DFT results

Crystal & Space group & Method & Formation enthalpy [eV per atom] \\
\hline
Hg₂AgBSe₂S₂ & Pmn2₁ & HSE06 & -0.27 \\
ZnLi₂Cl₄ & P4̄2m & r²SCAN & -1.77 \\